Sn$_{7}$Rh$_{3}$ (Im$\bar{3}$m, #229), (111) facet, slab: large by BEEF-vdW, on RPBE's structures => H adsorption energy (BEEF-vdW) 0.22 eV, BEEF-vdW adsorption energy of CO -1.25 eV, difference in adsorption energies (H minus CO) at the BEEF-vdW level 1.48 eV